{"compound": "α-cristobalite SiO2(101) with 4.9 × 10¹⁴ Si-H cm⁻²", "system": "etch step (*O)3SiH + H2O(g) → (*O)2SiH(OH) + *OH (H2O breaking the Si-O back bond), simulation box with 1.63 nm² in-plane area", "method": "HSE06-D3(BJ)//r2SCAN+rVV10", "remark": "r2SCAN+rVV10 missed its lab check on barriers", "activation barrier (from the adsorbed state) [eV]": 1.49, "transition-state energy (relative to the separated reactants) [eV]": 1.28, "reverse barrier [eV]": 0.74, "overall barrier (largest rise from any state to a later one) [eV]": 1.49}